Calculated properties

| compound | space group | case | theory | result |
|---|---|---|---|---|
| Mg3Al2O6 | R3m | - | DFT (r2SCAN) | hole mass (harmonic mean over directions) 2.953 m_e; shear modulus (Hill average) 59.79 GPa; Young's modulus (Hill average) 160.3 GPa; elastic constant C11 254.2 GPa; elastic constant C12 155.9 GPa |
| Mn1 Rh4 Zr5 | P4/mmm | - | DFT-PBEsol | lowest optical phonon at the zone centre (negative if imaginary) 39.56 cm⁻¹ |
| Cd1 Hg4 S1 Se3 Te1 | C222₁ | ε_biax = +2% in the (010) plane | Stillinger-Weber (force field) | volume 29 Å³ per atom |
| Hf1 Nb1 Sn1 Ti1 | P4mm | - | PET-OMAD-S (machine-learned potential) | shear modulus (Hill average) 38.86 GPa; Young's modulus (Hill average) 105.0 GPa; elastic constant C11 140.2 GPa; elastic constant C12 120.5 GPa; elastic constant C13 85.75 GPa; elastic constant C33 193.3 GPa |
| Ge1 O6 Pb1 Ti2 | Fm3̄m | pressure: 8 GPa | DD-r²SCANH | calculated band gap 2.9 eV |
| Be1 Ca3 N2 O1 | P4/mmm | - | HISS | calculated band gap 2.9 eV |
| As1 K1 Mg1 O4 | I4̄ | - | SevenNet-0 (machine-learned potential) | lowest optical phonon at the zone centre (negative if imaginary) 83.14 cm⁻¹ |
| Al4 Nb1 Ru5 | P4/mmm | pressure: 5 GPa | DFT (r2SCAN) | lattice constant a 3.023 Å; lattice constant c 14.84 Å; density 8.647 g/cm³; mean distance to the nearest neighbour 2.587 Å; mean distance from the Nb site to its 8 nearest neighbours 2.640 Å |
| Cd6 O1 Te5 | P3m1 | - | DFT (r2SCAN) | calculated band gap 0.4 eV |
| CdZnTe2 | R3m | -2% biaxial strain in the (0001) plane | PET-OMat-S (machine-learned potential) | energy relative to the unstrained cell 6.304 meV/atom; mean in-plane stress, positive in tension -1.585 GPa |
| Ga2 Ir2 La1 | P4/nmm | - | PET-OMat-S (machine-learned potential) | elastic constant C44 26.43 GPa; Poisson's ratio (Hill average) 0.389; longitudinal speed of sound in a polycrystal 3.885 km/s; transverse speed of sound in a polycrystal 1.659 km/s; elastic Debye temperature 208.1 K |
| B11 TiAg | P4/nmm | +0.8% uniaxial strain along [110] | DFT-PBEsol | density of states within about 0.2 eV of the Fermi level 0.462 states/eV per atom; energy relative to the unstrained cell 0.213 meV/atom; uniaxial stress, positive in tension 0.570 GPa |